Calculated properties

Compound	Space group	Case	Method	Remark	Result	experiment
CoScTe	F$\bar{4}$3m, cubic	-	RPBE	doubtful: it includes the strain energy of another functional's geometry	formation energy -0.66 eV per atom	-
orthorhombic GeS	Pnma, orthorhombic	-	rev-vdW-DF2	-	calculated VBM–CBM gap 1.10 eV	band gap 1.7 eV (approximate value)
Sr2PbO4-type Cd$_{2}$O$_{4}$Sn(010) slab	-	thickness t = 14.9 Å	HSE06@PBE	-	calculated VBM–CBM gap 1.90 eV	-
CrNbO$_{4}$	I$\bar{4}$m2, tetragonal	-	AM05	-	DOS within ~0.2 eV of E$_{F}$ 0.136 states/eV per atom; spin polarisation of the electronic states near the Fermi level 69.63 %; largest on-site spin moment 2.677 Bohr magnetons	-
Ga$_{2}$NP(11$\bar{2}$0) slab	R3m, rhombohedral	thickness t = 7.0 Å	DFT-r2SCAN	-	calculated VBM–CBM gap 1.32 eV	-
wurtzite OZn	P6$_{3}$mc, hexagonal	-	DFT-PBE	-	lattice constant a 3.280 Å; lattice parameter c 5.294 Å; crystallographic density D$_{x}$ 5.481 g/cc; ⟨d$_{NN}$⟩ 1.999 Å; smallest interatomic separation 1.999 Å	a = 3.25, c = 5.2 Å, density 5.67 g/cm³ (298 K)
rutile-type O$_{2}$W(001) slab	-	thickness t = 5.4 Å	DFT-PBE	-	surface energy γ 1.24 J/m²	-
AlAs$_{3}$GaIn(10$\bar{1}$0) slab	P6$_{3}$mc, hexagonal	thickness t = 10.6 Å	DFT (LDA)	-	valence band maximum below the vacuum level 4.92 eV	-
CsCd4P3	R-3m	(11-20) surface, 4.3 Å film	PBE+D3(BJ)	-	valence band maximum below the vacuum level 2.97 eV	-
FeB-type TiSi	Pnma	(001) surface, 7.4 Å film	DFT-PBEsol	-	DOS within ~0.2 eV of E$_{F}$ 0.990 states/eV per atom	-
diamond (C)	-	(110) surface, 10.1 Å film with H-terminated surfaces	HSE06@PBE	-	calculated VBM–CBM gap 2.85 eV	bulk C (diamond, Fd-3m): band gap 5.5 eV (bulk)
monoclinic HfO$_{2}$(010) slab	-	thickness t = 10.3 Å	DFT-PBE	doubtful: the cell's symmetry or starting geometry may have kept it from a lower structure	calculated VBM–CBM gap 1.78 eV	bulk HfO2 (monoclinic, P21/c): band gap 6.0 eV (approximate)
VNbC2	P-6m2	-	PET-OMat-S (machine-learned potential)	-	average volume per atom 10.2 Å^3/atom	-
CaCuP(11$\bar{2}$0) slab	P6$_{3}$/mmc, hexagonal	thickness t = 8.0 Å	DFT-r2SCAN	-	valence band maximum below the vacuum level 3.69 eV	-
Nb$_{2}$O$_{5}$	Pmmn, orthorhombic	-	HSE06@PBE	-	calculated VBM–CBM gap 4.08 eV	Nb2O5 (amorphous): band gap 3.4 eV
AsBaFe$_{2}$P(100) slab	I4mm, tetragonal	thickness t = 3.8 Å	DFT-PBEsol	doubtful	⟨d$_{NN}$⟩ 2.381 Å; film thickness (nucleus to nucleus) 3.631 Å; smallest interatomic separation 2.127 Å	-
ScIn2Al3N6	P31m	-	LAK	doubtful: it includes the strain energy of another functional's geometry	formation energy -1.03 eV per atom	-
Al$_{2}$Hg$_{3}$S$_{6}$	R3, rhombohedral	-	DFT-HSE06	-	calculated largest energy gap near the Fermi level 2.105 eV; calculated HOMO-LUMO gap 2.105 eV	-
LaCuOTe	P4/nmm	(100) surface, 8.4 Å film	PET-OMAD-S (machine-learned potential)	-	surface energy γ 0.50 J/m²	-
C54 Si$_{2}$Ti	Fddd, orthorhombic	-	DFT-PBE	-	DOS within ~0.2 eV of E$_{F}$ 0.375 states/eV per atom	-
TiP-type HfP	-	-	r²SCAN+D3(BJ)-ATM+SOC	-	DOS within ~0.4 eV of E$_{F}$ 0.267 states/eV per atom	-
theta-Al2O3	C2/m	(001) surface, 21.9 Å film	PBE+D3	-	E$_{vac}$ − E$_{CBM}$ 3.72 eV	Al2O3 (phase not stated): electron affinity 1.35 eV
BaBiSr(100) slab	Imm2, orthorhombic	thickness t = 7.7 Å	PET-MAD-S 1.6+D3(BJ) (machine-learned potential)	-	surface energy γ 0.54 J/m²	-
lonsdaleite Ge(10$\bar{1}$0) slab	-	10.4 Å film with H-terminated surfaces	rSCAN	-	valence band maximum below the vacuum level 4.51 eV	-